Computed values

At the r2SCAN level, Ti in place of Al at the Σ = 5 (310) symmetric tilt grain boundary (tilt axis [001]) in θ-CuAl2 (ground-state solute position, one solute per 0.91 nm² of boundary) shows a shortest Ti-Al distance from the solute of 2.71 Å, a shortest Ti-Cu distance from the solute of 2.93 Å, a Bader charge of the Ti solute of 1.09 e and a Voronoi volume of the Ti solute of 17.3 Å³.